Crystal  Space group  Case  Theory  Remark  Result
tetragonal Mn7NiN2  P4/mmm, No. 123  on the lattice of Mn7PdN2  r2SCAN  doubtful: the run may have ended in a false, metastable or unconverged electronic or spin state  N(E) within ~0.2 eV of E_F 0.865 states/eV per atom; spin polarization near E_F 20.48 %; largest local spin magnetic moment μ_spin 2.845 Bohr magnetons
monoclinic TiAl5TaRe2  Cm, No. 8  -  r2SCAN  -  N(E) within ~0.2 eV of E_F 0.485 states/eV per atom